Calculated properties

Within RPBE//rev-vdW-DF2, the reaction cyclo[C(C(C)(CH))CHCHC(CH2)CHCH]* → cyclo[C(CC)CHCHC(CH2)CHCH]* + CH* on Ru(0001) is found to have a barrier height from the adsorbed reactant to the transition state of 0.90 eV.
Within rev-vdW-DF2, the dissociation of adsorbed MoN into adsorbed Mo and N on Mo(111) (remark: this method missed its lab check) is found to have a barrier height from the adsorbed reactant to the transition state of 0.79 eV.